Computed values

GeSi38BC39As (P1) / DD-r²SCANH with spin-orbit coupling / calculated band gap 3.2 eV
1T-ZrS2 (P-3m1, #164) / DD-r²SCANH with spin-orbit coupling / calculated band gap 1.9 eV; vs experimental value: band gap 1.68 eV (1T)
monoclinic scandium gallium oxide (ScGaO3) (C2/m, #12) / DD-RSH-CAM with spin-orbit coupling / calculated band gap 6.8 eV
triclinic Ca3BiCuTi3O12 (P1, #1) / HSE06 hybrid DFT / calculated band gap 2.0 eV